DFT results

monoclinic Ba<sub>2</sub>SnTe<sub>3</sub> (barium tin telluride) in C2/c, (001) surface plane, 4.5 Å slab by HISS -> electron affinity 2.86 eV